Simulation summary

crystal  system  theory  remark  result
low-density amorphous structure of InGaZnO4 at 5.53 grams per cubic centimetre  O atom (bonded to 3 In; 2.78 Å from the defect) at an O vacancy holding one H (charge -1; as H on metal; the missing O was bonded to 3 In and 1 Ga; nearest metals Ga at 1.9 Å, In at 2.6 Å, In at 2.7 Å, In at 3.1 Å and Ga at 3.2 Å)  HSE06 on r2SCAN geometries  such values missed their lab check; a learned potential made the glass; metals trap two of the electrons, and in HSE06 such forms are almost never as stable as charge +1; includes a lasting rearrangement of the glass  ¹⁷O NMR quadrupolar coupling parameter C_Q 4.96 MHz
*CH3C(O)O → *CH2C(O)O + *H over Ru(0001)  -  harmonic transition-state theory on RPBE//rev-vdW-DF2  -  log10 of the rate constant of the forward reaction in s⁻¹ at 200 °C 0.8; log10 of the rate constant of the forward reaction in s⁻¹ at 300 °C 2.7; log10 of the rate constant of the forward reaction in s⁻¹ at 400 °C 4.1; log10 of the site-normalized backward rate constant in s⁻¹ at unit coverages, 300 °C 7.1
α-cristobalite SiO2(101) with 4.9 single silanols per nm²  etch step (*O)3SiH + H2O(g) → (*O)2SiH(OH) + *OH (H2O breaking the Si-O back bond), 1.63 nm² cell  r2SCAN+rVV10  -  r(Si-O) at the TS, bond formed 1.84 angstrom; r(O-H) at the TS, bond formed 1.11 angstrom; interatomic O-H distance in the activated complex (bond cleaved by the reaction) 1.33 angstrom; interatomic Si-O distance in the activated complex (bond cleaved by the reaction) 1.86 angstrom; lower bound on the imaginary frequency of the transition state 683 cm-1